Calculated properties

Calculations on LaMnGe [#59] (spins 90° spiral) with PBEsol yield a magnetic moment per atom of 0.00 Bohr magnetons per atom.
Calculations on CdMgSeTe [#31] (on the lattice of HgMgSeTe) with PBEsol yield a CBM effective mass of 0.12 mₑ.
Calculations on LaTa2Ge2 [I4/mmm] (-1.5% biaxial strain in the (100) plane) with PET-OMAD-S (machine-learned potential) yield a V/N of 20.1 Å^3/atom.
With PBEsol, we obtain for Nb3W4Mo [#139] a V/N of 16.2 Å^3/atom.